Calculated properties

Al substituting for Cu at the (112)[1-10] symmetric tilt grain boundary in θ-CuAl2, substituting on the most open Cu site, one antisite atom per 0.83 nm² by DFT (r2SCAN) (remark: not checked against measurements) → segregation energy from a substitutional site in bulk CuAl2 (negative if bound) -0.16 eV